DFT results

Sn2In3RuCa3 (P-62m, No. 189) by DFT (r2SCAN) -> V_zz at the Sn nucleus -9.85 ×10²¹ V/m², quadrupole asymmetry parameter for tin 0.01
V2MnBaK2O8 (P-3m1, No. 164) by hybrid DFT (HSE06) -> largest sphere-integrated Mn moment magnitude 4.25 Bohr magnetons
NiB2O4 (C2/c, No. 15) by r2SCAN+U -> 44 component of the elastic stiffness tensor in Voigt notation 168 GPa, 55 component of the elastic stiffness tensor in Voigt notation 115 GPa, 66 component of the elastic stiffness tensor in Voigt notation 104 GPa, 15 component of the elastic stiffness tensor in Voigt notation -9.3 GPa, 25 component of the elastic stiffness tensor in Voigt notation -21.8 GPa, 35 component of the elastic stiffness tensor in Voigt notation -45.7 GPa
C12H20CoN2O12 (P-1, No. 2) by r2SCAN+U+rVV10 shifted to the HSE06 gap -> index of refraction at 27° to the a-axis for a wavelength of 589 nm 1.50, principal index of refraction at λ = 589 nm with vibration direction 46° from c 1.82, principal refractive index at 589 nm (42° from b) 2.09
C12H14Cl4N2Pt (P-1) by r2SCAN+rVV10 -> ΔH_f -0.23 eV per atom
V4SiC2S (P-6m2, No. 187) by DFT (r2SCAN) -> Re ε_r at 633 nm wavelength -4.3, imaginary permittivity ε″ at 633 nm 19
RuPbTlCl6 (P-31c, No. 163) by r2SCAN+rVV10 -> computed band gap 0.28 eV
LiTl3U3S8 (R-3m) by hybrid DFT (HSE06) -> computed band gap 2.17 eV
Sc4Bi2SbSe (P2/m) by r2SCAN+rVV10 -> resistivity–mean free path product along the worst axis 26.6 ×10⁻¹⁶ Ω m²
Zn4AgPd (F-43m, No. 216) by DFT (r2SCAN) -> ΔH_f -0.18 eV per atom
InTi5 (P-62m, No. 189) by DFT (r2SCAN) -> magnetic moment per atom 0.01 μB/atom
CS2 (Cmce, No. 64) by r2SCAN+rVV10 -> hole effective mass along the c axis 0.83 m₀, hole effective mass along a 2.4 m₀, m_h* along b 5.4 m₀
NaBa4Re3O12 (Im-3m) by hybrid DFT (HSE06) -> computed E_g^SOC 1.50 eV
Sr2TiPd3As4 (P-4m2) by DFT (r2SCAN) -> average Bader volume of Sr 18.4 Å^3, average Bader volume of Ti 12.4 Å^3, average Bader volume of Pd 20.7 Å^3, average Bader volume of As 22.8 Å^3
AlPdNb2 (P4/mmm, No. 123) by DFT (r2SCAN) -> 450 nm reflectance 59 %, 550 nm reflectance 54 %, 633 nm reflectance 63 %, 650 nm reflectance 63 %
SnGa2Zn2 (I4/mmm, No. 139) by DFT (r2SCAN) -> average volume per atom 18.8 Å³/atom